Computed values

Q: What does PET-OMat-S (machine-learned potential) give for an aluminum atom occupying a cadmium lattice site in Cd$_{4}$Se$_{3}$S [P$\bar{4}$3m, cubic] (site fraction 1/16)?
A: The substitution energy is -0.36 eV.

Task: estimate the PBEsol result for a vanadium atom occupying a tantalum lattice site in Nb$_{2}$TaTiC$_{2}$ [P3m1, trigonal] (site fraction 1/4).
Answer: substitution energy 0.42 eV

Task: estimate the PBEsol result for a nickel atom occupying a cobalt lattice site in B20 cobalt monosilicide [P2$_{1}$3, cubic] (site fraction 1/16).
Answer: substitution energy 0.15 eV

Task: estimate the PBEsol result for a silicon atom occupying a gallium lattice site in GaInO$_{3}$ [R32, rhombohedral] (site fraction 1/8).
Answer: substitution energy -0.91 eV

Task: estimate the PBEsol result for P substituting for Ge in SnGe [P63mc] (1 in 18) (remark: doubtful).
Answer: substitution energy 0.28 eV

Task: estimate the PBE result for an antimony atom occupying a tin lattice site in SnTiSr$_{2}$O$_{6}$ [I4/m, tetragonal] (site fraction 1/4) (remark: doubtful).
Answer: substitution energy 1.51 eV

Task: estimate the PBEsol result for an aluminum atom occupying a titanium lattice site in lanthanum dititanate pyrochlore (site fraction 1/8).
Answer: substitution energy 3.34 eV

Task: estimate the optB88-vdW result for Mg substituting for Al (next to 2 N) in In2Al2N3P [Pmm2] (1 in 8) (remark: doubtful: it includes the strain energy of another functional's geometry).
Answer: substitution energy 0.40 eV

Task: estimate the MACE-MPA-0 (machine-learned potential) result for a sulfur atom occupying a phosphorus lattice site in SnNaP [Cmc2$_{1}$, orthorhombic] (at a (10$\bar{1}$0) biaxial strain of +1% (ordered structure's axes), site fraction 1/8).
Answer: substitution energy -0.80 eV

Task: estimate the optB88-vdW result for a tantalum atom occupying a tungsten lattice site in MoWO$_{6}$ [Pm, monoclinic] (site fraction 1/4) (remark: doubtful: it includes the strain energy of another functional's geometry).
Answer: substitution energy -0.34 eV

Task: estimate the PBE result for O substituting for N in a sheet of Y2BNBr2 (1 in 4).
Answer: substitution energy -2.22 eV

Task: estimate the LDA result for a nitrogen atom occupying a selenium lattice site (site 1 of 2) in Mo$_{2}$S$_{2}$SeTe [P3m1, trigonal] (site fraction 1/6).
Answer: substitution energy 0.78 eV

Q: What does PBE give for a manganese atom occupying a germanium lattice site (site 4 of 4) in SiGe$_{7}$ [Cmm2, orthorhombic] (-1% biaxial strain in the (110) plane, 1/28 doping) (remark: doubtful: it includes the strain energy of another functional's geometry)?
A: The substitution energy is 1.56 eV.

Q: What does MACE-MPA-0 (machine-learned potential) give for Cd substituting for Al (site 1 of 3) in GaAl3N4 [Pm] (1 in 12)?
A: The substitution energy is 4.62 eV.

Task: estimate the PBEsol result for a cadmium atom occupying a gallium lattice site (site 2 of 2) in Ga$_{2}$Ba [P4/nmm, tetragonal] (site fraction 1/16).
Answer: substitution energy 0.52 eV

Q: What does r2SCAN give for Ga substituting for Ge (site 2 of 4) in Ge2Si3 [Imm2] (1 in 12) (remark: doubtful)?
A: The substitution energy is 0.51 eV.

Q: What does PBEsol give for a zirconium atom occupying a titanium lattice site (next to 2 Ag, 4 Cu and 8 Ti) in CuAgTi$_{2}$ [P4mm, tetragonal] (site fraction 1/16)?
A: The substitution energy is 0.16 eV.

Task: estimate the PBEsol result for a magnesium atom occupying a silver lattice site in rock-salt silver(I) bromide [Fm$\bar{3}$m, cubic] (site fraction 1/16).
Answer: substitution energy -1.60 eV

Task: estimate the r2SCAN result for an indium atom occupying a germanium lattice site (site 3 of 3) in Ge$_{3}$Si$_{3}$N$_{8}$ [Cc, monoclinic] (site fraction 1/6) (remark: doubtful: it includes the strain energy of another functional's geometry).
Answer: substitution energy 2.97 eV

Q: What does optB88-vdW give for an indium atom occupying a tin lattice site in SnGeTe$_{2}$ [Cm, monoclinic] (site fraction 1/9) (remark: doubtful: the cells may differ in a second way, such as a distortion that only some of them made, so their differences needn't come from the stated change)?
A: The substitution energy is 0.01 eV.

Task: estimate the PBE result for Al substituting for Sn in MgZnSnO4 [Imma] (1 in 4) (remark: doubtful: it includes the strain energy of another functional's geometry).
Answer: substitution energy -2.19 eV

Task: estimate the AM05 result for an arsenic atom occupying a carbon lattice site (site 1 of 6) in TaSiC$_{2}$ [P3m1, trigonal] (site fraction 1/24) (remark: doubtful: it includes the strain energy of another functional's geometry).
Answer: substitution energy 1.38 eV

Task: estimate the PBEsol result for a gallium atom occupying a scandium lattice site in Sc$_{2}$YN$_{3}$ [C2/m, monoclinic] (site fraction 1/10).
Answer: substitution energy 4.40 eV

Task: estimate the r²SCAN+rVV10 result for a vanadium atom occupying a niobium lattice site in W$_{3}$NbTe$_{8}$ [Pm, monoclinic] (site fraction 1/4) (remark: doubtful: it includes the strain energy of another functional's geometry).
Answer: substitution energy 0.50 eV

Q: What does MACE-MPA-0+D3(BJ) (machine-learned potential) give for an iodine atom occupying a chlorine lattice site in InLiAsCl [R3m, rhombohedral] (site fraction 1/7)?
A: The substitution energy is 0.71 eV.

Q: What does PET-MAD-S 1.6 (machine-learned potential) give for selenium on a lattice site in t-tellurium (site fraction 1/27) (remark: doubtful: it includes the strain energy of another functional's geometry)?
A: The substitution energy is 0.08 eV.

Task: estimate the PBE result for an oxygen atom occupying a nitrogen lattice site (site 2 of 6) in GaInN$_{2}$ [P3m1, trigonal] (site fraction 1/18).
Answer: substitution energy -2.39 eV

Task: estimate the PBE result for a tungsten atom occupying a titanium lattice site (next to 2 C and 1 N) in Ti$_{4}$CN [Cmmm, orthorhombic] (site fraction 1/16) (remark: doubtful: it includes the strain energy of another functional's geometry).
Answer: substitution energy 0.65 eV

Q: What does PET-MAD-S 1.6 (machine-learned potential) give for Hf substituting for Nb in Ta3NbC4 [Pm-3m] (1 in 4)?
A: The substitution energy is -0.91 eV.

Task: estimate the PBEsol result for a silicon atom occupying a carbon lattice site (next to 2 Mo and 4 W) in MoWC [I$\bar{4}$m2, tetragonal] (site fraction 1/10).
Answer: substitution energy 3.77 eV

Task: estimate the PBE result for a copper atom occupying a magnesium lattice site in ZnMgO$_{2}$ [R$\bar{3}$m, rhombohedral] (-1.6% (0001) biaxial strain ({111} of the parent cubic lattice), 1 out of 7 replaced).
Answer: substitution energy 4.96 eV

Task: estimate the PBE+D3(BJ) result for Te substituting for Br (next to 3 Pb) in Pb2SnBr2I4 [P3m1] (1 in 8).
Answer: substitution energy 2.46 eV